optB88-vdW//r2SCAN+rVV10 run on bare molybdenum(110), reaction MoCl5 → MoCl4* + Cl* at a full inhibitor layer of benzenethiol (bound by PhSH → C6H5S* + ½ H2; 2.0 per nm²), less one molecule per cell,, 1.54 nm² cell (remark: not checked against measurements; its electronic state is in doubt) finished: surface reaction barrier starting from the adsorbed state = 0.05 eV
r2SCAN+rVV10 run on clean TiN(100) surface, reaction NiCp2 → Ni(C5H5)* + C5H5* (NiCp2 = bis(cyclopentadienyl)nickel) at a full inhibitor layer of aniline (bound by aniline → C6H6N* + ½ H2; 4.5 per nm²), 1.78 nm² cell (remark: not checked against measurements; from a constrained structure, not a true saddle) finished: ETS relative to the separated reactants = 7.40 eV, inhibitor-induced shift in transition-state energy (inhibited minus uninhibited surface, each at its best site) = 8.79 eV
transition-state theory on rev-vdW-DF2//r2SCAN+rVV10 run on chlorinated m-HfO2(-111) (2.3 terminal Cl/nm², 6.9 bridging Cl/nm²), reaction Cl* + Hf(NMe2)4 → NMe2* + HfCl(NMe2)3 (Hf(NMe2)4 = tetrakis(dimethylamido)hafnium), 1.31 nm² cell, gas at 10 Pa (remark: this method missed its lab check on sticking probabilities; a lower path may exist; includes the strain of a crowded layer) finished: log10(net TOF / s⁻¹) at 150 °C, without competing reactions = -15.9, log10(net TOF / s⁻¹) at 250 °C, without competing reactions = -14.0, log10(net TOF / s⁻¹) at 350 °C, without competing reactions = -12.7, log10(net TOF / s⁻¹) at 450 °C, without competing reactions = -11.7
transition-state theory on rev-vdW-DF2//r2SCAN+rVV10 run on bare tungsten(110), tricarbonyl(trimethylenemethane)ruthenium adsorbed on a full inhibitor layer of aniline (bound by aniline → C6H6N* + ½ H2; 2.7 per nm²), less one molecule per cell,, 1.48 nm² cell (remark: not checked against measurements; with estimated vibrations) finished: Arrhenius E_des for intact molecular desorption at 250 °C = 2.91 eV, log10(k_des/s⁻¹) for molecular desorption at 150 °C = -14.4, log10(k_des/s⁻¹) for molecular desorption at 250 °C = -7.8, log10(k_des/s⁻¹) for molecular desorption at 350 °C = -3.3
transition-state theory on r2SCAN+rVV10 run on amorphous SiO2 surface with an OH density of 4.1 nm⁻², reaction O-H* + Ni(dmap)2 → O-Ni(dmap)* + Hdmap (Ni(dmap)2 = bis(1-dimethylamino-2-propoxo)nickel) at a full inhibitor layer of (dimethylamino)trimethylsilane (bound by SiMe3(NMe2) + H* → SiC3H9* + C2H7N; 2.8 per nm²), 1.45 nm² cell, gas at 10 Pa (remark: not checked against measurements; crowded by its periodic images; from a constrained structure, not a true saddle; its electronic state is in doubt; one patch of a glass that a learned potential made; the slab has a lower form; with estimated vibrations) finished: log10 of the pre-exponential factor for the reaction from the adsorbed state in s⁻¹ at 250 °C = 10.3, log10 k_fwd (k_fwd in s⁻¹, adsorbed reactant) at 250 °C = -16.9
transition-state theory on rev-vdW-DF2//r2SCAN+rVV10 run on bare ruthenium(0001), reaction HfCp2Me2 → C12H15Hf* + H* (by C-H scission; HfCp2Me2 = bis(cyclopentadienyl)dimethylhafnium) at a full inhibitor layer of butanethiol (bound by BuSH → C4H9S* + ½ H2; 5.7 per nm²), 1.57 nm² cell, gas at 10 Pa (remark: not checked against measurements; from a constrained structure, not a true saddle; the final products' energy is unknown; the inhibitors move aside, over an unknown barrier; with estimated vibrations) finished: log10(net TOF / s⁻¹) at 150 °C, without competing reactions = -63.9, log10(net TOF / s⁻¹) at 250 °C, without competing reactions = -52.4, log10(net TOF / s⁻¹) at 350 °C, without competing reactions = -44.5
transition-state theory on rev-vdW-DF2//r2SCAN+rVV10 run on bare Cu(111), reaction Ru(PhEt)(Et-chd) → Ru(PhEt)* + Et-chd* (Ru(PhEt)(Et-chd) = (1-ethyl-1,4-cyclohexadiene)(ethylbenzene)ruthenium) at a full inhibitor layer of butanethiol (bound by BuSH → C4H9S* + ½ H2; 6.1 per nm²), 1.48 nm² cell, gas at 10 Pa (remark: not checked against measurements; a structure isn't fully relaxed; a surface atom is drawn up, over an unknown barrier; from a constrained structure, not a true saddle; its electronic state is in doubt; the final products' energy is unknown; with estimated vibrations) finished: log10(net TOF / s⁻¹) at 150 °C, without competing reactions = -49.1, log10(net TOF / s⁻¹) at 250 °C, without competing reactions = -39.6, log10(net TOF / s⁻¹) at 350 °C, without competing reactions = -33.1